First-principles data

- C on O's site with added H near the interface of amorphous Al2O3 on β-Ga2O3(-201), 0.8 Å into β-Ga₂O₃ from interface 1: DFT-r2SCAN (remark: one site in one model; shallow levels aren't counted; the passivant doesn't stay bonded at the defect; the defect moves or rebonds away from this site; includes a wider rearrangement of the stack) stable charge with the Fermi level at the VBM of β-Ga₂O₃ 7 e, stable charge state q for EF at conduction-band minimum of β-Ga₂O₃ -1 e
- C on O's site near the interface of amorphous SiO2 on β-Ga2O3(-201), 3.2 Å into the β-Ga2O3 from interface 1: HISS (remark: one site in one model; shallow levels aren't counted; includes a wider rearrangement of the stack; its depth differs with its charge) stable charge with the Fermi level at the VBM of β-Ga₂O₃ 6 e, stable charge state q for EF at conduction-band minimum of β-Ga₂O₃ -2 e